DFT results

Compound, Space group, Case, Theory, Calculated energy gap [eV]
Rb4SSe, R-3m, "(11-20) surface, 5.5 Å film", HSE, 2.29
Mg-La-Zn-In compound MgLaZnIn, F-43m, "(1 1 0) surface plane, 10.2 Å thick film", HSE, 0.00
Nb-Co-Al compound NbCoAl, Pnma, "(1 0 0) surface plane, 12.1 Å thick film", HSE, 0.00
Ca-Hg compound CaHg2, P6/mmm, "(11-20) surface plane, 12.2 Å thick film", HSE, 0.00